According to DFT-PBE, a freestanding sheet of molybdenum diselenide (MoSe₂) (uniaxial strain ε_yy = +2%, y in-plane and ⊥ shortest lattice vector) has a lowest Γ-point phonon frequency excluding acoustic modes (imaginary reported as negative) of 159.8 1/cm.

According to DFT-PBEsol, CaF2 in Fm-3m has a lowest Γ-point phonon frequency excluding acoustic modes (imaginary reported as negative) of 250.9 1/cm and an average electronic part of the relative permittivity of 2.318. In the lab, it shows an electronic permittivity of 2.045 (fluorite).

According to DFT-PBE, BaSrZr₂O₆ in Fm3̄m, No. 225 has a lowest Γ-point phonon frequency excluding acoustic modes (imaginary reported as negative) of -135.5 1/cm.

At the rev-vdW-DF2 level, HfSSe in P3m1, No. 156 shows a lowest Γ-point phonon frequency excluding acoustic modes (imaginary reported as negative) of 99.35 1/cm.

According to DFT-PBE, BaSn₅ in P6/mmm, No. 191 has a lowest Γ-point phonon frequency excluding acoustic modes (imaginary reported as negative) of 17.73 1/cm.

According to DFT-PBEsol, AlInGa₂O₆ in P3̄m1, No. 164 has a lowest Γ-point phonon frequency excluding acoustic modes (imaginary reported as negative) of 97.10 1/cm, an average electronic part of the relative permittivity of 4.130, a directionally averaged long-wavelength refractive index of 2.032 and a Δn (n_e − n_o) of 0.015.

According to DFT-PBEsol, Ga₃AlN₂P₂ in Cmm2, No. 35 (+3.6% isotropic strain within the (001) plane) has a lowest Γ-point phonon frequency excluding acoustic modes (imaginary reported as negative) of 112.3 1/cm.

According to PET-OMat-S (machine-learned potential), W4Mo3 in C2/m has a lowest Γ-point phonon frequency excluding acoustic modes (imaginary reported as negative) of 143.3 1/cm.